{"formula": "Cs₄Ta₃SbF₂₄", "sg": "R3̄, no. 148", "xc": "r²SCAN", "density [g/cm³]": 4.47, "energy above competing phases [meV/atom]": 25, "cohesive energy [eV/atom]": 4.90}
{"formula": "Ta3O7F", "sg": "Cmmm", "xc": "r²SCAN+rVV10", "density [g/cm³]": 7.21, "cohesive energy [eV/atom]": 7.28}
{"formula": "sodium cadmium arsenide NaCd₄As₃", "sg": "P4/mmm, no. 123", "xc": "r²SCAN", "density [g/cm³]": 5.66, "cohesive energy [eV/atom]": 1.97, "states at Fermi level [per eV per atom]": 0.002}
{"formula": "sodium yttrium iodide NaYI₃", "sg": "P6̄c2, no. 188", "xc": "r²SCAN+rVV10", "density [g/cm³]": 4.56, "energy above competing phases [meV/atom]": 94, "cohesive energy [eV/atom]": 3.36, "states at Fermi level [per eV per atom]": 0.34}